compound	space group	case	method	remark	surface energy per unit area [J/m^2]
TiSe	Pnma, No. 62	(110) slab, 4.5 Å thick film	DFT-LDA	doubtful: it includes the strain energy of another functional's geometry	1.39